Simulation summary

Calculations on P42/nmc HfO2(100) on Cmc21 Si2N2O(110), fit 2 with r2SCAN+rVV10 with HSE06 band edges yield a valence offset (film less substrate) of -0.820 eV and a conduction offset (film less substrate) of -1.17 eV. Calculations on Cmmm Nb5B6(010) on Fm-3m Cu(110), fit 2 with r2SCAN+rVV10 yield a work of separation of 3.85 J/m², a shortest distance across of 2.12 Å and a contact potential of -0.693 eV.